Ca$_{4}$PbTe$_{5}$ (space group I4/mmm, No. 139)
functional: GGA-PBEsol
θ$_{D}$ from elastic constants: 226.9 K

Na2Li2SnO4 (space group C2/m)
functional: GGA-PBEsol
θ$_{D}$ from elastic constants: 486.1 K

Zn2SeTe (space group Pmn21)
functional: GGA-PBEsol
θ$_{D}$ from elastic constants: 246.3 K

TiRuAl4 (space group Cmmm)
functional: GGA-PBEsol
θ$_{D}$ from elastic constants: 491.0 K

ZrTiTa4Mo6 (space group C2/m)
functional: GGA-PBEsol
θ$_{D}$ from elastic constants: 276.8 K

TiIrRhCd (space group F$\bar{4}$3m, No. 216)
functional: HSE
θ$_{D}$ from elastic constants: 356.7 K

CaZrO$_{3}$ (calcium zirconate) (space group R3c, No. 161)
functional: GGA-PBEsol
θ$_{D}$ from elastic constants: 573.8 K

VW$_{2}$C$_{2}$ (space group Immm, No. 71)
functional: GGA-PBEsol
θ$_{D}$ from elastic constants: 533.0 K